{"formula": "hexagonal AgZn3", "sg": "P-6m2", "case": "(11-20) facet, 8.6 Å thick film", "xc": "DFT-PBE", "mean distance to the nearest neighbour [Å]": 2.642, "distance between the film's outermost nuclei [Å]": 7.272, "shortest distance between two atoms [Å]": 2.543}
{"formula": "monoclinic Sc3InGa2N6", "sg": "Cm", "case": "Hg_In center, substituted fraction x = 1/4", "xc": "MACE-MPA-0 (machine-learned potential)", "substitution energy [eV]": 2.11}
{"formula": "Ge2PBr", "case": "I_Br center in a sheet, substituted fraction x = 1/8", "xc": "DFT-PBEsol", "lattice constant a [Å]": 3.735, "lattice constant b [Å]": 4.428, "height between the outermost atoms [Å]": 8.683, "mean distance from the doped site to its 2 nearest neighbours [Å]": 2.858, "change in area per atom [%]": 0.257}
{"formula": "rhombohedral TiTa3C3", "sg": "R3m", "case": "(11-20) facet, 7.7 Å thick film", "xc": "DFT (LDA)", "mean distance to the nearest neighbour [Å]": 2.060, "distance between the film's outermost nuclei [Å]": 6.131, "shortest distance between two atoms [Å]": 2.008}